Simulation summary

Calculations on the band of the O-H stretch of weakly hydrogen-bonded OH bonded to Si (the higher in wavenumber of 2 such; 2 modes per cell) at the reacting site before the step O-H* + Si(nPr)Cl3 → O-SiCl3* + C3H8 on hydroxylated (101) face of α-cristobalite SiO2 with 4.9 OH nm⁻² present as single silanols (1.6 nm² cell) with r2SCAN+rVV10 (remark: such values missed their lab check in r2SCAN+rVV10) yield an intensity-weighted mean harmonic frequency of 3773 cm⁻¹ and a harmonic frequency ω of the deuterated analog (D for H) of 2747 cm⁻¹.

Calculations on the band of the antisymmetric C-H stretch of CH2 bonded to two C (mixed with the antisymmetric C-H stretch of CH2 bonded to C and Si; antisymmetric C-H stretch of CH3 bonded to C; one mode per cell) at the reacting site after the step O-H* + Si(nPr)Cl3 → O-Si(nPr)Cl2* + HCl on OH-terminated α-Al2O3(0001) with 15.3 bridging OH nm⁻² (1.4 nm² cell) with r2SCAN+rVV10 (remark: such values missed their lab check in r2SCAN+rVV10; the product may have lower forms) yield an ω_harm of 3085 cm⁻¹, a Morse estimate of the anharmonic vibrational wave number of 2957 cm⁻¹ and a harmonic frequency ω of the deuterated analog (D for H) of 2283 cm⁻¹.

Calculations on the complex formed by a zinc-on-gallium substitution and a nitrogen-on-arsenic substitution in ZB GaAs (charge -1, C3v symmetry, local vibrational mode: the highest of 2, 2-fold degenerate) with RPBE at r2SCAN's lattice yield a harmonic wavenumber for a supercell of 64 lattice sites with single-k-point sampling of 488 cm⁻¹.

Calculations on the band of the C-C stretch of CH bonded to two C and Ru (mixed with the bend of CH bonded to two C and Ru; the 3rd highest in wavenumber of 3 such; 2 modes per cell) at the reacting site after the step Si-H* + Ru(EtCp)(dmpd) → Si-Ru(EtCp)* + Hdmpd (dmpd = 2,4-dimethylpentadienyl) on H–Si(100)(2×1) with one Si–H bond per dimer atom (1.2 nm² cell) with rev-vdW-DF2 (remark: the product may have lower forms) yield an intensity-weighted mean harmonic frequency of 1342 cm⁻¹.

Calculations on the band of the C-H stretch of CH3 bonded to Ga and Mo (the lower in wavenumber of 2 such; one mode per cell) at the reacting site after the step GaMe3 → GaMe2* + Me* on Mo(110) with no preadsorbed species (1.1 nm² cell) with DFT-PBEsol (remark: such values missed their lab check in r2SCAN+rVV10; the product may have lower forms) yield an ω_harm of 2576 cm⁻¹.

With r2SCAN+rVV10, we obtain for the band of the bend of OH bonded to Hf and Mo (mixed with the Hf-O stretch of OH bonded to Hf and Mo; the lower in wavenumber of 2 such; one mode per cell) at the reacting site after the step O-MoF5* + H2O → O-MoF4(OH)* + HF (earlier: MoF6 binds at O-H and loses F as HF) on hydroxylated monoclinic HfO2(-111), with 2.3 terminal OH and 2.3 bridging OH per nm² (1.3 nm² cell) (remark: such values missed their lab check in r2SCAN+rVV10; other bonds also changed, which the equation doesn't show; the product may have lower forms; less sure, as it couples to atoms that were held) an ω_harm of 418 cm⁻¹.

Calculations on C on As's site next to a vacancy of As in zinc-blende AlAs [F-43m] (charge 0, Cs symmetry, local vibrational mode: the 7th highest of 11 found about its light atoms, mostly of atoms other than the defect's C, in a phonon gap) with DFT-r2SCAN (remark: its lab check passed, but had no case like this; the defect has a further local mode, which wasn't calculated) yield a harmonic vibrational wavenumber of 298 cm⁻¹.

With r2SCAN+rVV10, we obtain for the band of the antisymmetric C-H stretch of CH3 bonded to C (2 modes per cell) at the reacting site after the step Ru(EtCp)2 → C14H17Ru* + H* (Ru(EtCp)2 dissociates at a C-H bond of an ethyl's CH3) on Ir(111) with no preadsorbed species (1.0 nm² cell) (remark: such values missed their lab check in r2SCAN+rVV10; the product may have lower forms) an intensity-weighted mean harmonic frequency of 3068 cm⁻¹, a Morse estimate of the anharmonic vibrational wave number of 2938 cm⁻¹ and a harmonic frequency ω of the deuterated analog (D for H) of 2272 cm⁻¹.